- a-InGaZnO4 cooled at a rate of 270 × 10¹² K/s, O atom (bonded to 1 Ga and 2 Zn; 3.53 Å from the defect) at an O vacancy holding one H (charge -1; as H on metal; the missing O was bonded to 1 In, 1 Ga and 2 Zn; nearest metals Ga at 1.9 Å, In at 2.2 Å, Zn at 2.2 Å, Zn at 2.7 Å and Zn at 3.6 Å): DFT-r2SCAN (remark: not checked against measurements; a learned potential made the glass; it may ionize in a larger cell; metals trap two of the electrons, and in HSE06 such forms are almost never as stable as charge +1; without the cell's charged background, about 0.2 eV higher per unit of positive charge; with the core hole its sign may differ) initial-state O 1s binding-energy shift (relative to its element's mean in the defect-free film) -0.32 eV, initial-state O 1s binding-energy shift (relative to the same atom without the defect) -0.25 eV